DFT results

Q: What does HSE06+D3 give for a two-dimensional crystal of In₅Ga₃Te₂Se₆ (space group Cm) (number of layers: 1)?
A: The calculated min. direct gap is 2.401 eV.

Task: estimate the MS1 result for Na₃Sr₃Sb₂Bi(101̄0) surface (space group P6̄2m) (7.1 Å thick).
Answer: calculated min. direct gap 0.446 eV

Q: What does TM give for the (010) surface of LuYO4 (space group Cm) (7.3 Å film) (remark: doubtful: the run may have ended in a false, metastable or unconverged electronic or spin state)?
A: The calculated min. direct gap is 1.675 eV.

Q: What does HISS give for α-NaAlH₄(101) surface (9.0 Å thick)?
A: The calculated min. direct gap is 6.106 eV.